According to PBE0-D3(BJ), the gas-phase reaction ScCp3 + H2O → ScCp2(OH) + CpH (remark: not checked against measurements) has a ΔH_298K for the reaction of -31.6 kJ mol⁻¹ and a reaction entropy change at 298 K, 1 bar of 60 J/(mol K).
At the transition-state theory on r²SCAN+rVV10 level, (ethylcyclopentadienyl)(pyrrolyl)ruthenium adsorbed on OH-terminated amorphous TiO<sub>2</sub> (4.1 OH nm⁻²) (at a gas pressure of 10 Pa, in a 1.46 nm² simulation cell) (remark: not checked against measurements; one patch of a glass that a learned potential made) shows a base-10 logarithm of the equilibrium fractional coverage of the intact adsorbate at 250 °C, without reactions of 0.0.
At the RPBE on rescaled rev-vdW-DF2 geometries level, F_Si in PtSi(011) (Si-terminated, top-plane site) (indexed with b < a < c, F off-site after relaxation) (remark: the same calculation in rev-vdW-DF2 missed its lab check on pure metals; metastable, as the impurity lies over 1 eV lower away from the site) shows a F_Si defect formation energy with chemical potentials fixed by gas-phase HF minus ½ H<sub>2</sub> for F and the elemental solid for Si of 1.02 eV and an energy of the impurity at this site relative to the same kind of site 5.1 Å deep (negative means more stable here) of -1.56 eV.
At the HSE06 on r²SCAN geometries level, an O atom (bonded to 1 In, 1 Ga and 1 Zn at 1.78 to 2.11 Å) in amorphous InGaZnO4 (cooled at 3 K/ps) (defect-free, quenched sample 8) (remark: such values missed their lab check; a learned potential made the glass) shows a ¹⁷O quadrupole coupling C_Q (eQV_zz/h) of -4.93 MHz.
At the rev-vdW-DF2 level, Al(C<sub>2</sub>H<sub>5</sub>)<sub>2</sub>(acac) on RhAl(110) terminated by both Al and Rh (acac: acetylacetonate) (remark: this method missed its lab check) shows a ΔE<sub>ads</sub> (negative for stable adsorption) of -1.66 eV and an energy of formation from Al(s), CH<sub>4</sub>(g), H<sub>2</sub>O(g) and H<sub>2</sub>(g) of 4.57 eV.
According to RPBE on r²SCAN geometries, Al diffusion via vacancies in MoN [Pnma, orthorhombic] (substituting for Mo, with an Mo vacancy partner, cell setting b < c < a) (remark: the same calculation in r2SCAN missed its lab check; the perfect host can distort, which makes this less sure; a structure wasn't relaxed in its final electronic state) has a diffusion activation energy at constant vacancy concentration of 2.30 eV.
According to scalar-relativistic MP2, an isolated pair of neutral Li and V atoms (lowest electronic state found, classical scattering by the repulsive part of the potential, by centre-of-mass energy) (remark: not checked against measurements; less sure, as one determinant describes the pair poorly) has a transport cross-section σ<sub>tr</sub> at E = 100 eV of 1.55 Å², a transport cross-section σ<sub>tr</sub> at E = 300 eV of 0.740 Å², a transport cross-section σ<sub>tr</sub> at E = 1000 eV of 0.295 Å² and a transport cross-section σ<sub>tr</sub> at E = 3000 eV of 0.106 Å².
According to ωB97X-D3(BJ), gaseous Co(C2H5)(CO)3 has a total dipole moment of 2.38 D.
At the harmonic transition-state theory on optB88-vdW//rev-vdW-DF2 level, the loss of the acac ligand from Al(acac)(CH<sub>3</sub>)<sub>2</sub>* yielding Al(CH<sub>3</sub>)<sub>2</sub>* + acac* on the Al/Ir termination of IrAl(110) (acac: acetylacetonate) (remark: the same calculation in rev-vdW-DF2 missed its lab check on barriers; a bond is so stretched that an adsorbate may be little more than its pieces; the saddle has no imaginary mode on a rigid slab; the barrier may be far too high, as the path may not begin at the reactant's lowest pose; DFT didn't follow the whole path) shows a base-10 logarithm of the forward reaction rate constant in s⁻¹ at 200 °C of 0.1, a base-10 logarithm of the forward reaction rate constant in s⁻¹ at 300 °C of 2.6 and a base-10 logarithm of the forward reaction rate constant in s⁻¹ at 400 °C of 4.4.
According to r²SCAN+rVV10//rev-vdW-DF2, the (0001) surface of WAl5 [P6322] (outer planes as cut: Al3/Al2W/Al3/Al2W at depths of 0.0/2.2/4.4/6.6 Å) (remark: not checked against measurements) has a work function Φ of 4.4 eV.
At the ωB97X-D3(BJ) level, gaseous OsO2F⁻ (singlet, anion of: fluorodioxoosmium) shows an ω<sub>harm</sub> (mode 1 of 6, numbered by increasing wavenumber) of 176 cm^-1, an ω<sub>harm</sub> (mode 2 of 6, numbered by increasing wavenumber) of 232 cm^-1, an ω<sub>harm</sub> (mode 3 of 6, numbered by increasing wavenumber) of 277 cm^-1, an ω<sub>harm</sub> (mode 4 of 6, numbered by increasing wavenumber) of 580 cm^-1, an ω<sub>harm</sub> (mode 5 of 6, numbered by increasing wavenumber) of 936 cm^-1 and an ω<sub>harm</sub> (mode 6 of 6, numbered by increasing wavenumber) of 1040 cm^-1.
At the harmonic transition-state theory on r²SCAN+rVV10//rev-vdW-DF2 level, MoI<sub>4</sub>(a) + H(a) → MoI<sub>3</sub>(a) + HI(a) on tetragonal MoSi<sub>2</sub>(112) (Si-terminated) (remark: the same calculation in rev-vdW-DF2 missed its lab check on barriers; close to its periodic image, so may depend on the cell's size; further bonds break past the saddle) shows a log10 of the forward reaction rate per site in s⁻¹ at unit coverages and 200 °C of -9.4, a log10 of the forward reaction rate per site in s⁻¹ at unit coverages and 300 °C of -5.5, a log10 of the forward reaction rate per site in s⁻¹ at unit coverages and 400 °C of -2.7 and a log10 of the reverse rate constant in s⁻¹ at 300 °C, per site at unit coverages of -6.2.
According to PBE0-D3(BJ)//ωB97X-D3(BJ), gaseous CH2=CHCN (name: acrylonitrile) has a VIE of 10.78 eV and an adiabatic ionisation energy of 10.53 eV.
At the r²SCAN (VASP) level, He_i at the (111) ESF in Ge [Fd-3m, cubic] (net charge 0 e) (remark: not checked against measurements) shows a segregation energy E<sub>seg</sub> for the most favourable site at or adjacent to the fault (negative for binding) of -0.284 eV.
According to HSE06 hybrid DFT, an interfacial Si dangling bond (O₂Si back-bonds) at the Si(001)/SiO<sub>2</sub> interface, structural model 2 (0.9 Å into a-SiO<sub>2</sub> from interface 1 (E<sub>F</sub> = E<sub>VBM</sub> of Si, μ set by H<sub>2</sub> molecules)) (remark: one site in one model; the defect moves or rebonds away from this site; not checked against measurements) has a formation energy of the defect in charge state +1 relative to the same site passivated by hydrogen of -0.29 eV.
At the r²SCAN-D4/SMD//B3LYP-D4 level, the Si–Si cleavage step in silicon wet etching by aqueous HO<sub>2</sub>⁻ (cluster model SiH<sub>2</sub>(SiH<sub>3</sub>)-SiH<sub>3</sub>, no O–O cleavage) (1 M etchant, 3 more waters treated explicitly, associative channel) (remark: this method missed its lab check; the change with temperature is unreliable; rough, as its top isn't a saddle) shows a base-10 logarithm of the per-bond Eyring rate in s⁻¹ at 80 °C and an etchant concentration of 1 mol L⁻¹ of 0.9.
At the RPBE-D3//r²SCAN+rVV10 level, adsorbed SiCl<sub>4</sub> on a bare β-Ga<sub>2</sub>O<sub>3</sub> (010) surface (non-dissociative adsorption, θ = 0.73 nm⁻²) (remark: not checked against measurements; the surface is metastable, as it has a lower form; at best metastable, as a reacted form is lower in r2SCAN+rVV10) shows a binding energy to the surface (negative if bound) of -1.36 eV.
According to r²SCAN molecular dynamics, the recoil ejection of TiO from the surface of initially bare TiN(100), then modified (N replaced by 2 O: 1.4 per nm²) (kick along the outward normal to the group TiO as a whole, which has 4 Ti-N and 1 Ti-O bonds to the surface and whose Ti lies 1.65 Å below the highest atom, 0.71 nm² cell at 0 K, one trajectory after a recoil of 7.51 eV) has a magnetisation integrated within the TiO group's atomic spheres at t = 170.93 fs of 1.13 μB.
At the r2SCAN meta-GGA level, the embedded four-layer slab with hexagonal stacking on (111) in InAs [F-43m, cubic] (for the pair of bounding faces) shows an expansion normal to the fault plane of 0.036 Å and an electron potential-energy step across the fault, towards the cation face of 0.047 eV.
At the r²SCAN+rVV10 level, a 180° domain wall of (010) orientation in HfO<sub>2</sub> in its polar orthorhombic Pca2_1 structure (unflipped tetragonal pattern, half-cell-shifted polar layers, under -1.5% (a) and 0% (b) strain orthogonal to the polar axis) (remark: not checked against measurements) shows a wall energy of 404 mJ/m², an E<sub>b</sub> for whole-wall migration by one step, oxygen staying within its cation tetrahedron of 129.7 mJ/m², an E<sub>crit</sub> for rigid DW motion (0 K, O remaining in its cation tetrahedron) of 6.2 MV/cm, a polarization step across the wall, oxygen staying in its cation tetrahedron of 112.6 μC cm⁻² and an interfacial expansion normal to the DW of 7 pm.
At the rev-vdW-DF2 level, SiN(CH<sub>3</sub>)<sub>2</sub>/Mo(110) shows a q<sub>Bader</sub>(ads) of -0.18 e, a work function change upon adsorption at one adsorbate per 1.12 nm² of -0.54 eV and a highest harmonic vibrational frequency of the adsorbate of 3004 cm^-1.
At the transition-state theory on ωB97M-V//r²SCAN+rVV10 level, the reaction AlMe2(OiPr) → AlC4H10O* + CH3* (AlMe2(OiPr) = isopropoxodimethylaluminium) on amorphous SiO2 with 4.1 OH per nm² (1.45 nm² cell, gas at 10 Pa) (remark: r2SCAN+rVV10 missed its lab check on sticking probabilities; one patch of a glass that a learned potential made; the adsorbed and transition states count from slightly different forms of the surface; the slab has a lower form; with estimated vibrations) shows a log10 of the first-order rate constant for reaction of the adsorbed species, in s⁻¹, at 250 °C of -22.1.
At the r2SCAN meta-GGA level, an In atom (bonded to 5 O; 3.85 Å from the defect) at an O vacancy (charge +2; the missing O was bonded to 4 Ga; nearest metals Ga at 2.1 Å, Ga at 2.1 Å, Ga at 2.1 Å, Ga at 2.2 Å and Ga at 3.3 Å) in amorphous In-Ga oxide (In:Ga = 1:2) (remark: such values missed their lab check, which had only other elements; a learned potential made the glass) shows a C_Q (e²qQ/h) of ¹¹⁵In of -213 MHz and an electric field gradient asymmetry parameter of 0.34.
At the detailed balance with unit sticking on r²SCAN+rVV10//rev-vdW-DF2 level, SiCl3OC(CH3)(CHC(CH3)(O)) adsorbed on Ru/Si-terminated CsCl-type RuSi(110) (remark: the same calculation in rev-vdW-DF2 missed its lab check on binding energies; a lower, chelated state may have been missed) shows a log10(k<sub>d</sub>/s⁻¹) for desorption at 200 °C of 7.0, a log10(k<sub>d</sub>/s⁻¹) for desorption at 300 °C of 9.2 and a log10(k<sub>d</sub>/s⁻¹) for desorption at 400 °C of 10.7.